First-principles data

Calculations on C₄H₄Cl₂ (P-1, #2) (pressurized to 4.5 GPa) with PET-OMAD-S+D3(BJ) (machine-learned potential) yield a V/N of 10 A^3/atom.